First-principles data

melt-quenched amorphous Ge–As–Te–Se (48 at.% Ge, 14 at.% As, 30 at.% Te and 8 at.% Se); r²SCAN (remark: a learned potential made the glass); static dielectric constant: 24.4
melt-quenched amorphous Si–S (49 at.% Si and 51 at.% S); r²SCAN (remark: a learned potential made the glass); static dielectric constant: 7.00
melt-quenched amorphous Sn0.43In0.29Ga0.2Hf0.08Ox; r²SCAN (remark: a learned potential made the glass); static dielectric constant: 14.0
amorphous Ga68In32 oxide; r²SCAN (remark: a learned potential made the glass); static dielectric constant: 13.6
melt-quenched amorphous In-Ga-O (cation ratio In:Ga = 57:43); r²SCAN (remark: a learned potential made the glass); static dielectric constant: 13.6
amorphous Zn36Ga25Hf25Sn14 oxide; r²SCAN (remark: a learned potential made the glass); static dielectric constant: 14.4
melt-quenched amorphous Nb0.57Ti0.28Ta0.15Ox; r²SCAN (remark: a learned potential made the glass); static dielectric constant: 24.9
melt-quenched amorphous Si-Y-O-N (cation ratio Si:Y = 75:25, N/(N+O) = 0.07); r²SCAN (remark: a learned potential made the glass); static dielectric constant: 7.59
melt-quenched amorphous Ca0.36B0.35Al0.29Ox; r²SCAN (remark: a learned potential made the glass); static dielectric constant: 9.51
melt-quenched amorphous Hf0.7Y0.3Ox; r²SCAN (remark: a learned potential made the glass); static dielectric constant: 19.1
melt-quenched amorphous AlSiZrOx (Al:Si:Zr = 77:18:5); r²SCAN (remark: a learned potential made the glass); static dielectric constant: 8.46
amorphous La54Zr39Si7 oxynitride with 45% N; r²SCAN (remark: a learned potential made the glass); static dielectric constant: 26.0